Sc3Rh2, (0001) film, about 11 Å thick by HSE → DOS near EF (about ±0.2 eV) 0.625 states/eV per atom
(010) Sc4BBrCl4 surface [C2/m, no. 12], 5.3 Å film by HSEsol → DOS near EF (about ±0.2 eV) 0.300 states/eV per atom
Ti2W3 [R-3m], (0001) surface, 4.6 Å film by r²SCAN → DOS near EF (about ±0.2 eV) 0.690 states/eV per atom
LaYAgZn [P4mm], (110) surface, 5.1 Å film by r²SCAN → DOS near EF (about ±0.2 eV) 1.225 states/eV per atom
Mg2In7 [P-31m], (10-11) surface, 8.4 Å film by r²SCAN (remark: doubtful) → DOS near EF (about ±0.2 eV) 0.386 states/eV per atom
CrB (chromium monoboride), thin (100)-oriented layer, about 9 Å thick by TM → DOS near EF (about ±0.2 eV) 0.777 states/eV per atom
(111) Ca2Rh surface [Fm-3m, no. 225], 15.7 Å film by r²SCAN+D3(BJ)-ATM+SOC → DOS near EF (about ±0.2 eV) 0.815 states/eV per atom
(001) Rh5CuAl6 surface [Immm, no. 71], 6.4 Å film by rev-vdW-DF2 (remark: doubtful) → DOS near EF (about ±0.2 eV) 0.331 states/eV per atom
(11-20) Ti3AgS6 surface [R-3, no. 148], 8.8 Å film by DFT-LDA → DOS near EF (about ±0.2 eV) 0.430 states/eV per atom
(110) Sc2RuNi surface [Fm-3m, no. 225], 4.4 Å film by HSE (remark: doubtful) → DOS near EF (about ±0.2 eV) 0.447 states/eV per atom
(11-20) BaSr2Cu surface [R-3m, no. 166], 8.7 Å film by r²SCAN+SOC → DOS near EF (about ±0.2 eV) 1.342 states/eV per atom
Sc3Sb2Te, thin (010)-oriented layer, about 12 Å thick ({110} on the underlying cubic axes) by r²SCAN → DOS near EF (about ±0.2 eV) 0.631 states/eV per atom
(11-20) Mn2AuC surface [R-3m, no. 166], 8.6 Å film by HSE03 → DOS near EF (about ±0.2 eV) 0.352 states/eV per atom, DOS spin polarization near EF -18.56 %, maximum local spin moment 3.427 μ_B
(100) Tb2Ni2Sn surface [P4/mbm, no. 127], 3.6 Å film by v2-sregTM → DOS near EF (about ±0.2 eV) 1.777 states/eV per atom, DOS spin polarization near EF -56.95 %, maximum local spin moment 5.725 μ_B
La3PtTe2 [I4/mmm, no. 139] by r²SCAN → DOS near EF (about ±0.2 eV) 0.873 states/eV per atom
Y2AgSe [Cmcm], (001) surface, 6.2 Å film by GGA-PBEsol → DOS near EF (about ±0.2 eV) 0.847 states/eV per atom
(001) Zr2Sn surface [I4/mmm, no. 139], 14.3 Å film by GGA-PBEsol → DOS near EF (about ±0.2 eV) 1.699 states/eV per atom
(010) Sr2Ir2CuSi3 surface [Amm2, no. 38], 4.2 Å film by DFT-LDA → DOS near EF (about ±0.2 eV) 0.412 states/eV per atom
(100) MoIr2Co surface [I4/mmm, no. 139], 7.6 Å film by vdW-DF-cx → DOS near EF (about ±0.2 eV) 1.320 states/eV per atom, DOS spin polarization near EF -13.19 %, maximum local spin moment 1.508 μ_B
Ag2CuAl [P4mm] by r²SCAN-L → DOS near EF (about ±0.2 eV) 0.249 states/eV per atom, Fermi velocity averaged over the Fermi surface 10.19 10⁵ m/s
(100) PdIn surface [C2/m, no. 12], 12.2 Å film by r²SCAN → DOS near EF (about ±0.2 eV) 0.452 states/eV per atom
MnFeB2 [Amm2, no. 38] by DFT-LDA → DOS near EF (about ±0.2 eV) 0.554 states/eV per atom, Fermi velocity averaged over the Fermi surface 3.283 10⁵ m/s, DOS spin polarization near EF -20.46 %, maximum local spin moment 2.187 μ_B
(10-10) LaScPd2Ga2 surface [P-3m1, no. 164], 15.4 Å film by vdW-DF → DOS near EF (about ±0.2 eV) 0.826 states/eV per atom
MoPd5, thin (10-10)-oriented layer, about 8 Å thick ({11-20} on the underlying hexagonal axes), with Ni for the outermost Pd by WC → DOS near EF (about ±0.2 eV) 1.338 states/eV per atom, DOS spin polarization near EF -7.05 %, maximum local spin moment 0.184 μ_B
(101) Sc5AuCu4 surface [P4/mmm, no. 123], 12.7 Å film by optB88-vdW → DOS near EF (about ±0.2 eV) 0.825 states/eV per atom
(100) In3Se2 surface [Fdd2, no. 43], 12.1 Å film by GGA-PBEsol → DOS near EF (about ±0.2 eV) 0.150 states/eV per atom
(111) WIr3 surface [Pm-3m, no. 221], 6.7 Å film by SOGGA → DOS near EF (about ±0.2 eV) 0.672 states/eV per atom
Pd5Te [C2/m], (010) surface, 4.0 Å film by r²SCAN (remark: doubtful) → DOS near EF (about ±0.2 eV) 0.855 states/eV per atom
Ba4AsP [P4/mmm] by WC → DOS near EF (about ±0.2 eV) 0.752 states/eV per atom
(10-10) Ru3Ir2Co surface [P-3m1, no. 164], 9.2 Å film by r²SCAN → DOS near EF (about ±0.2 eV) 1.142 states/eV per atom, DOS spin polarization near EF -5.18 %, maximum local spin moment 1.991 μ_B
PtAl2 (platinum dialuminide), thin (311)-oriented layer, about 7 Å thick by GGA-PBEsol → DOS near EF (about ±0.2 eV) 0.535 states/eV per atom
Ni3N [P6322] by HSE → DOS near EF (about ±0.2 eV) 0.317 states/eV per atom